DFT results

PBEsol on HSE06 geometries predicts that Mg on In's site in bixbyite In2O3 (space group Ia-3) (charge 0, spin 1/2, on the In site with 6 O at a mean 2.19 Å, about C2 symmetry) (remark: a lower, rearranged state exists) has a total net spin on indium atoms of -0.01 electrons, a total net spin on magnesium atoms of -0.01 electrons and a total net spin on oxygen atoms of 1.01 electrons.